With r2SCAN, we obtain for the (001) facet of Ba2NaO [No. 67] (remark: on (001), next to Ba and Na) a NH3 dissociated-state energy with the fragments next to each other (r2SCAN meta-GGA) of -1.22 eV.

Calculations on the (0001) surface of Sr3FeN3 [P63/m] with r2SCAN (remark: on (0001), N next to Sr, H to N) yield a NH3 dissociated-state energy with the fragments next to each other (r2SCAN meta-GGA) of -1.88 eV.

Calculations on the (010) surface of Rb2MnTe2 [Ibam] with r2SCAN (remark: on (010), N next to Rb, H to Te) yield a NH3 dissociated-state energy with the fragments next to each other (r2SCAN meta-GGA) of 2.25 eV.

With r2SCAN, we obtain for the (100) surface of SrCu2Ga3 [Cmcm] (remark: on the SrGa side of (100), N next to Sr, H to Ga) a NH3 dissociated-state energy with the fragments next to each other (r2SCAN meta-GGA) of -1.25 eV.

Calculations on the (110) facet of O-AlNbTi2 with r2SCAN (remark: on (110), N next to Al and Ti, H to Nb and Ti) yield a NH3 dissociated-state energy with the fragments next to each other (r2SCAN meta-GGA) of -2.53 eV.

With r2SCAN, we obtain for the (101) facet of Ni2Ta2Ti2C [No. 119] (remark: on the Ta side of (101), next to Ta and Ti) a NH3 dissociated-state energy with the fragments next to each other (r2SCAN meta-GGA) of -3.03 eV.

Calculations on the (113) facet of NiCoB [No. 69] with r2SCAN (remark: on (113), next to Co and Ni) yield a NH3 dissociated-state energy with the fragments next to each other (r2SCAN meta-GGA) of -1.23 eV.

Calculations on the (001) facet of Ni2ZrSi2 [No. 139] with r2SCAN (remark: on the Zr side of (001), next to Zr) yield a NH3 dissociated-state energy with the fragments next to each other (r2SCAN meta-GGA) of -1.93 eV.

With r2SCAN, we obtain for the (10-12) surface of EuZn2Sb2 [P-3m1] (remark: on (10−12), N next to Zn, H to Sb) a NH3 dissociated-state energy with the fragments next to each other (r2SCAN meta-GGA) of -0.33 eV.

With r2SCAN, we obtain for the (001) facet of In3Zr [No. 139] (remark: on the ZrIn side of (001), next to Zr) a NH3 dissociated-state energy with the fragments next to each other (r2SCAN meta-GGA) of -0.60 eV.

Calculations on the (010) facet of TlCa6Li2 [No. 69] with r2SCAN (remark: on (010), N next to Ca, H to Ca and Li) yield a NH3 dissociated-state energy with the fragments next to each other (r2SCAN meta-GGA) of -2.14 eV.

With r2SCAN, we obtain for the (110) facet of Zn3LaGe [No. 63] (remark: on (110), next to La and Zn) a NH3 dissociated-state energy with the fragments next to each other (r2SCAN meta-GGA) of -1.01 eV.